Calculated properties

compound, case, theory, remark, internuclear distance r between the attacked gallium and the leaving oxygen [angstrom], distance of the molecule's bromine atom from the attacked gallium atom [angstrom], distance between the Br of the molecule and the transferred H [angstrom], distance of the transferred hydrogen atom from the leaving oxygen atom [angstrom]
vitreous Ga₂O₃, "reaction Ga-O + HBr → Ga-Br + H-O of one molecule with one Ga-O bond, product state at one 1.96 Å bond chosen for a low-energy transition state, attacked Ga bonded to 5 O, leaving O bonded to 3 Ga at 95° and 106° to that bond", r2SCAN+rVV10, a learned potential made the glass; other bonds change too; the molecule falls apart with no barrier, 2.95, 2.46, 3.77, 0.99